Computed values

According to DFT-LDA, Bi₄Sb₂Se₃ [P3̄m1] (remark: without LO-TO splitting) has a highest-frequency Γ mode without LO–TO splitting of 156 cm-1.

According to DFT-LDA, Rb4HCl3 [Cmmm] has a min. optical phonon freq. at Γ (imag. as negative) of 39.66 cm-1.